First-principles data

crystal & symmetry & method & magnetic moment [μ_B/atom] \\
\hline
cubic MnLiSb & F-43m, No. 216 & r²SCAN & 0.0 \\